Calculations on intermetallic Ti4PtNiAl6 in Imm2, no. 44 ((001) biaxial strain, ε = +1%) with MACE-MPA-0 (machine-learned potential) yield an atomic volume of 15 Å³/atom.

Calculations on Hg2Pb3S4Se in I-4m2 with PBEsol yield an atomic volume of 31 Å³/atom.

Calculations on Zn2SSe in Cm, no. 8 (Cm ordering, 61% unlike pairs) with PBEsol yield an atomic volume of 21 Å³/atom.

With AM05, we obtain for barium titanium tin oxide (Ba2TiSnO6) in Fm-3m, no. 225 ((001) biaxial strain, ε = -2.25%) an atomic volume of 13 Å³/atom.

Calculations on Ga2Al6P6BiSb in Cm (at 1 GPa) with r²SCAN yield an atomic volume of 22 Å³/atom.

With PET-OMAD-S (machine-learned potential), we obtain for zirconium titanium arsenide (Zr3TiAs4) in P3m1, no. 156 (at 7.5 gigapascals) an atomic volume of 18 Å³/atom.

Calculations on palladium silver antimonide (Pd2AgSb) in P4/mmm, no. 123 with PBEsol yield an atomic volume of 17 Å³/atom.

Calculations on LiNbIrAl in F-43m with HSE06 yield an atomic volume of 14 Å³/atom.

Calculations on SrIrGe3 in I4mm with PBEsol yield an atomic volume of 20 Å³/atom.

With rev-vdW-DF2, we obtain for ZrTiSe2Te2 in P-3m1 an atomic volume of 26 Å³/atom.

Calculations on SrCd5Bi4 in P-3m1 (-0.5% uniaxial strain along [11-20]) with PBEsol yield an atomic volume of 30 Å³/atom.

With PBEsol, we obtain for intermetallic Ru3Co2 in I4/mmm, no. 139 an atomic volume of 12 Å³/atom.